At the HSE level, CsMnO2 [Pnma] shows a formation enthalpy of -1.59 eV atom⁻¹.

According to r2SCAN+rVV10, Ba3SrB8O16 [Pnc2] has a formation enthalpy of -2.92 eV atom⁻¹.